DFT results

We ran r²SCAN on body-centered cubic Nb (-2% axial strain in the [001] direction) and found that its average DOS within approximately ±0.2 eV of the Fermi level is 1.478 states/eV per atom, its average electron speed at the Fermi level is 5.705 10⁵ m/s, its strain energy per atom is 3.009 meV per atom and its uniaxial stress σ (positive in tension) is -3.014 GPa.

We ran r²SCAN on In2Al3N4Sb in Imm2 and found that its average DOS within approximately ±0.2 eV of the Fermi level is 0.131 states/eV per atom, its Voigt–Reuss–Hill shear modulus is 61.40 GPa, its Young's modulus E in the Hill approximation is 159.2 GPa, its νH is 0.296, its longitudinal wave velocity of the polycrystalline aggregate is 6.264 km/s and its S-wave velocity of the polycrystalline material is 3.369 km/s.

We ran PBEsol on SrNiCoSn2 in P4/nmm ((001) in-plane biaxial strain of -0.5%) and found that its average DOS within approximately ±0.2 eV of the Fermi level is 0.873 states/eV per atom, its strain energy per atom is 0.333 meV per atom and its mean in-plane stress (negative in compression) is -0.423 GPa.

We ran TPSS on YbAu2 in Fd-3m and found that its average DOS within approximately ±0.2 eV of the Fermi level is 0.554 states/eV per atom.

We ran HSE06 on NbW4Mo5 in P4/mmm (remark: doubtful: the k-mesh, or the interpolation on it, may be too coarse) and found that its average DOS within approximately ±0.2 eV of the Fermi level is 0.450 states/eV per atom.

We ran r²SCAN on CdMgSTe in I-4m2 (at 4 GPa) (remark: doubtful: the average over energy may be far from the value at the Fermi level itself, and can even change the other way) and found that its average DOS within approximately ±0.2 eV of the Fermi level is 0.051 states/eV per atom.

We ran PBEsol+SOC on CaEuFe4Si4 in Cmmm (-3% biaxial strain in the (010) plane, other dimensions held) (remark: doubtful: the average over energy may be far from the value at the Fermi level itself, and can even change the other way) and found that its average DOS within approximately ±0.2 eV of the Fermi level is 1.284 states/eV per atom.

We ran PBEsol on FePt3B4 in Pmm2 (on the lattice of FeNi3B4) and found that its average DOS within approximately ±0.2 eV of the Fermi level is 0.323 states/eV per atom.

When Ti3Cu2Ga3 in P-62m is calculated with rev-vdW-DF2, the average DOS within approximately ±0.2 eV of the Fermi level is 0.797 states/eV per atom.

When ZrTaNb6 in Amm2 (strained +1.2% in shear between [001] and [010]) is calculated with HSE06, the average DOS within approximately ±0.2 eV of the Fermi level is 1.098 states/eV per atom, the strain energy per atom is 0.212 meV per atom and the shear stress is 0.320 GPa.

When Ni4AuIn in C2/m (under an applied pressure of 7.5 GPa) is calculated with r²SCAN, the average DOS within approximately ±0.2 eV of the Fermi level is 1.101 states/eV per atom.

When FeTe3 in P21/m (constrained to the TiTe3 lattice) is calculated with optB88-vdW, the average DOS within approximately ±0.2 eV of the Fermi level is 0.743 states/eV per atom.

We ran r²SCAN on Lu5IrIn4 in P4/mmm (constrained to the Sc5IrIn4 lattice) and found that its average DOS within approximately ±0.2 eV of the Fermi level is 0.645 states/eV per atom.

We ran r²SCAN on Hf3Zr2N4 in C2/m and found that its average DOS within approximately ±0.2 eV of the Fermi level is 0.342 states/eV per atom.

When FePtPd2 in P3m1 (on the lattice of FeCoPd2) is calculated with r²SCAN, the average DOS within approximately ±0.2 eV of the Fermi level is 0.779 states/eV per atom, the average electron speed at the Fermi level is 4.092 10⁵ m/s, the spin polarization ratio near the Fermi energy is -20.26 % and the highest spin moment of any atom is 3.076 μB.

We ran r2SCAN+rVV10 on SrCuSn2Ge in I4mm and found that its average DOS within approximately ±0.2 eV of the Fermi level is 0.218 states/eV per atom.

We ran OFR2 on Ti4NiAg in P4/mmm ((110) in-plane biaxial strain of -1%) and found that its average DOS within approximately ±0.2 eV of the Fermi level is 0.673 states/eV per atom.

When K2MgCoH6 in P-3m1 (under an applied pressure of 7.5 GPa) is calculated with GAM, the average DOS within approximately ±0.2 eV of the Fermi level is 0.307 states/eV per atom.

We ran HSE06 on Zr2Co3Ni in R-3m (+1.5% biaxial strain in the (10-10) plane) and found that its average DOS within approximately ±0.2 eV of the Fermi level is 0.832 states/eV per atom, its strain energy per atom is 5.416 meV per atom and its mean in-plane stress (negative in compression) is 4.231 GPa.

When Y6NiGe2 in P-62m is calculated with HSE06, the average DOS within approximately ±0.2 eV of the Fermi level is 1.020 states/eV per atom.

When Ba4PtNi in C2/m (constrained to the Ba4PtPd lattice) is calculated with PBEsol, the average DOS within approximately ±0.2 eV of the Fermi level is 0.503 states/eV per atom.

We ran LDA on ScPdNS in P4/mmm and found that its average DOS within approximately ±0.2 eV of the Fermi level is 0.250 states/eV per atom and its average electron speed at the Fermi level is 8.635 10⁵ m/s.

When SrTlO3 in Pm-3m (constrained to the BaTlO3 lattice) is calculated with optB88-vdW, the average DOS within approximately ±0.2 eV of the Fermi level is 0.718 states/eV per atom.

When ZrRhPdPt in Pmmm is calculated with OFR2, the average DOS within approximately ±0.2 eV of the Fermi level is 0.747 states/eV per atom and the average electron speed at the Fermi level is 3.374 10⁵ m/s.